Simulation summary

According to DFT-LDA, La4Te3S (#166) has a magnetic moment of 0.00 Bohr magnetons per atom.
At the r2SCAN meta-GGA level, the (110) surface of Na6CaBr8 (Fm-3m) shows an E_surf of 0.28 J/m^2.
At the HSE06 hybrid DFT level, PbSe (lead selenide) (#63) shows a computed band-gap energy of 1.25 eV. Experiment gives PbSe (cubic, Fm-3m) a band gap of 0.28 eV.
At the Boltzmann equation in r2SCAN, with W's mass set to 127.6 level, Mn3WO6 (#148) (temperature: 300, grain: 20, mass of: W, mass: 127.6) (remark: without scattering by spins) shows a κ_l,b (300 K, BTE, r2SCAN, mass substitution on one element) of 2.00 W/(m K), a r²SCAN Boltzmann transport lattice thermal conductivity κ_lat along c at room temperature with an artificial mass for one element of 1.62 W/(m K) and a κ_l,avg (T = 300 K, grain size 20 nm, BTE/r2SCAN, mass of one species altered) of 1.39 W/(m K).
According to r2SCAN meta-GGA, the (110) facet of Ba2ZnWO6 (barium zinc tungstate) (#225) has an E_surf of 0.96 J/m^2.
At the r2SCAN meta-GGA level, CaLu2O4 (#63) shows a mass per unit volume of 8.08 g/cm3, an energy relative to competing phases of 44 meV atom⁻¹ and a crystal binding energy relative to isolated atoms of 6.79 eV per atom. Measurements on CaLu2O4 (CaFe2O4 type, Pnma) find a density of 8.09 g/cm³ (single crystal, X-ray diffraction).
At the r2SCAN meta-GGA level, Ca2PdO4 (#139) shows a shear modulus of elasticity of 72 GPa and a Young's modulus E of 185 GPa.
At the strained cells' levels (r2SCAN, without spin-orbit coupling) level, GaAlSb2 (#160) shows an electron deformation potential of 5.4 eV.
According to r2SCAN+rVV10, the (011) facet of PbIn2Te2Se2 (#66) has an E_surf of 0.27 J/m^2.
At the r2SCAN meta-GGA level, Mn6AlGe (C2/m) shows a shear modulus of elasticity of 58 GPa and a Young's modulus E of 139 GPa.
According to r2SCAN+U, MnO2 (P-31m) has a shear modulus of elasticity of 153 GPa and a Young's modulus E of 378 GPa.
According to HSE06, on the structure from r2SCAN, of the electrons alone, at long wavelengths, SrBi2O6 (#162) has a birefringence at the HSE06 level of 0.310 and a refractive index n (HSE06) of 1.960.
According to r2SCAN meta-GGA, the (101) facet of Cr8Re (#139) has a work function of 3.98 eV.
At the HSE06 hybrid DFT level, ScAl3N4 (#38) shows a formation energy of -1.45 eV per atom.
At the r2SCAN meta-GGA level, Ga2TeS2 (#109) shows a phonon thermal conductivity κ_ph in the direction where it is highest, from the Boltzmann equation with r2SCAN at room temperature of 4.36 W/(m K).
According to r2SCAN meta-GGA, Mn5Al (#65) (NM calculation) has a computed band-gap energy of 0.00 eV.